Simulation summary

Crystal	Space group	Method	Result
sodium zinc fluoride (NaZnF4)	P2_1/c	r²SCAN	hole effective mass at 3 degrees from the crystallographic c direction 4.0 mₑ; hole effective mass along b 6.2 mₑ; hole eff. mass (3° from bc-plane normal) 47 mₑ
strontium zinc chloride (SrZn2Cl6)	C2/c	r²SCAN+rVV10	hole eff. mass (10° from bc-plane normal) 4.5 mₑ; hole effective mass along b 6.0 mₑ; hole effective mass at 10 degrees from the crystallographic c direction 9.3 mₑ
potassium strontium cadmium selenide (K2SrCd2Se4)	C2/m	r²SCAN+rVV10	effective hole mass along the crystallographic c axis 0.37 mₑ; hole effective mass along b 3.1 mₑ; m_h* (⊥ bc plane) 33 mₑ
copper gallium aluminum oxide (Cu2GaAlO4)	P-3m1	r²SCAN	ab-plane hole mass 2.4 mₑ; effective hole mass along the crystallographic c axis 10 mₑ